Computed values

HSEsol run on orthorhombic BaW2O9Te (Pnma) finished: calculated band gap = 4.18 eV
r²SCAN+U run on triclinic V4ZnCu3O14 (P1) finished: density = 3.87 g/cm³, energy above competing phases = 1 meV/atom
r2SCAN meta-GGA run on hexagonal Zr3N (P6322) finished: density = 6.52 g/cm³, energy above competing phases = -3 meV/atom, cohesive energy = 6.50 eV/atom, states at Fermi level = 0.39 per eV per atom
r2SCAN meta-GGA run on Pt2CuIn (P4/mmm) finished: volume = 15.4 Å³/atom